formula  symmetry  theory  remark  bulk/shear modulus ratio  vl [km s⁻¹]  sound velocity vT (shear mode) [km s⁻¹]  average sound velocity [km s⁻¹]  Debye temperature [K]  minimal lattice thermal conductivity (k_min) [W/(m K)]
PdSc6S4  Cmcm  DFT-r2SCAN  metallic, and in good metals electrons carry most of the heat  1.81  6.50  3.67  4.08  457  1.1
orthorhombic Hf2 Ti3 Zn3  Pmmm, orthorhombic  DFT-r2SCAN  metallic, and in good metals electrons carry most of the heat  2.01  4.58  2.50  2.79  322  0.80
trigonal ordered ZnGa₀.₂₅Al₁.₇₅  P3̄m1, trigonal  DFT-r2SCAN  metallic, and in good metals electrons carry most of the heat  3.14  5.19  2.46  2.76  329  0.90
tetragonal Al1 Au2 Mg1 Sr1  I4̄m2, tetragonal  DFT-r2SCAN  metallic, and in good metals electrons carry most of the heat  3.24  3.47  1.62  1.83  193  0.47
orthorhombic Al3 O7 Sr1 Y1  Cmm2, orthorhombic  DFT-r2SCAN  -  2.03  7.06  3.85  4.29  545  1.5
monoclinic C₁₄H₁₈Ag₂Br₄N₂  P2₁/c, monoclinic  r2SCAN+rVV10  -  3.37  2.65  1.22  1.38  179  0.54
tetragonal Ag1 Au5 Mg4  P4/mmm, tetragonal  DFT-r2SCAN  metallic, and in good metals electrons carry most of the heat  3.48  3.45  1.57  1.77  204  0.55
Al2Hf5N3  R-3m  DFT-r2SCAN  metallic, and in good metals electrons carry most of the heat  1.38  5.66  3.43  3.79  460  1.2
rhombohedral Ba1 O8 P2 Pd1  R3̄, rhombohedral  DFT-r2SCAN  -  1.45  5.28  3.17  3.50  448  1.2
CrMnAlC  P-3m1  DFT-r2SCAN  metallic, and in good metals electrons carry most of the heat  1.33  7.82  4.79  5.29  707  2.0
Lu3AlO6  R-3  DFT-r2SCAN  -  2.20  5.71  3.04  3.40  437  1.2
orthorhombic Cr1 Cu1 Hf1 S4  Imma, orthorhombic  DFT-r2SCAN  -  2.19  5.25  2.80  3.13  351  0.86
tetragonal P2 Rh1 Ti3  P4̄m2, tetragonal  DFT-r2SCAN  metallic, and in good metals electrons carry most of the heat  2.24  7.02  3.71  4.15  509  1.4
triclinic zirconium tetrafluoride  P1̄, triclinic  DFT-r2SCAN  -  1.99  5.42  2.97  3.31  426  1.2
Ba3SnTa2O9  P-3m1  DFT-r2SCAN  -  2.52  4.85  2.47  2.77  331  0.88
monoclinic LiGa(BO₃)(OH)·H₂O  Cc, monoclinic  r2SCAN+rVV10  -  1.90  5.24  2.91  3.24  440  1.3
trigonal Au4 La2 Sn1 Zn1  P3̄m1, trigonal  DFT-r2SCAN  metallic, and in good metals electrons carry most of the heat  4.52  3.17  1.31  1.48  155  0.40
orthorhombic Cu2 K1 Nb1 Se4  Ama2, orthorhombic  r2SCAN+rVV10  -  2.18  3.05  1.62  1.82  184  0.41
orthorhombic Al1 Si1 Zr1  Cmcm, orthorhombic  DFT-r2SCAN  metallic, and in good metals electrons carry most of the heat  1.82  6.92  3.90  4.33  503  1.2
CsVPS5  P-1  r2SCAN+rVV10  -  1.88  2.69  1.50  1.67  168  0.36
monoclinic C₃H₆ClNO  P2₁/c, monoclinic  r2SCAN+rVV10  -  2.49  3.93  2.01  2.25  313  0.97
hexagonal B2 Ni13 Tb3  P6/mmm, hexagonal  DFT-r2SCAN  metallic, and in good metals electrons carry most of the heat  2.07  5.50  2.98  3.33  427  1.2
cubic perovskite cesium tin bromide  -  r2SCAN+rVV10  -  2.20  2.99  1.59  1.78  157  0.30
monoclinic As2 Fe2 H2 O10 Pb1  C2/m, monoclinic  r2SCAN+U  -  2.04  5.43  2.96  3.30  434  1.2
monoclinic Ca1 Mg4 O12 V3  Cc, monoclinic  r2SCAN+U  -  1.96  7.65  4.21  4.69  621  1.8
cubic Ge6 Os7 Yb4  Im3̄m, cubic  DFT-r2SCAN  metallic, and in good metals electrons carry most of the heat  1.86  4.60  2.58  2.87  334  0.83
tetragonal Ca6 O2 Sb3  I4/mmm, tetragonal  r2SCAN+rVV10  metallic, and in good metals electrons carry most of the heat  2.25  4.70  2.48  2.78  283  0.63
trigonal Co1 Ga3 Lu2  P3̄m1, trigonal  DFT-r2SCAN  metallic, and in good metals electrons carry most of the heat  1.51  4.35  2.58  2.85  324  0.77
α-Ti₆Sn₅  -  DFT-r2SCAN  metallic, and in good metals electrons carry most of the heat  1.74  5.29  3.02  3.35  371  0.87
orthorhombic Co3 Sc2 Ti1  Cmmm, orthorhombic  DFT-r2SCAN  metallic, and in good metals electrons carry most of the heat  1.57  6.08  3.57  3.96  481  1.2
tetragonal La1 N1 P1 Rh1  P4/nmm, tetragonal  DFT-r2SCAN  metallic, and in good metals electrons carry most of the heat  1.95  6.11  3.37  3.76  446  1.1
tetragonal La1 Mg2 N1 Sn1  P4/mmm, tetragonal  DFT-r2SCAN  metallic, and in good metals electrons carry most of the heat  1.42  5.41  3.26  3.61  391  0.88